Zr2GaSb3 (P-4m2, no. 115) was studied in HSE, where its lowest Γ-point phonon frequency excluding acoustic modes (imaginary reported as negative) equals 86.82 cm-1. NbCu2 (P6/mmm, no. 191) was studied in MACE-MPA-0 (machine-learned potential) (remark: without LO-TO splitting), where its top zone-centre optical mode equals 226 cm-1. antifluorite dipotassium telluride (uniaxially strained by +4.5% along [001]) was studied in GGA-PBEsol (remark: without LO-TO splitting), where its top zone-centre optical mode equals 111 cm-1. Within r²SCAN, Na3SeO4H (P-43m, no. 215) is found to have a static dielectric constant κ of 6.7. Within r²SCANh, chalcopyrite CuInSe2 (I-42d) (at 2 GPa) is found to have a computed band gap E_g of 0.71 eV. Experimentally, CuInSe2 (chalcopyrite, I-42d) at ambient pressure has a band gap of 1.05 eV. Within r²SCAN, CaAlNi4 (F-43m) (on the lattice of CaMgNi4) is found to have an electronic DOS in a window of about ±0.2 eV centered on the Fermi energy of 0.729 states/eV per atom. Ti3HfCN3 (I4mm) was studied in HSE, where its heat of formation equals -1.63 eV/atom. V3Ta5 (P4/mmm) was studied in PET-OMat-S (machine-learned potential), where its elastic stiffness constant C44 equals 20.83 GPa, its Poisson's ratio from the Hill-averaged bulk and shear moduli equals 0.427, its longitudinal acoustic velocity (polycrystalline average) equals 3.993 km s⁻¹, its polycrystalline transverse sound velocity equals 1.428 km s⁻¹ and its Debye temperature (elastic) equals 189.7 K.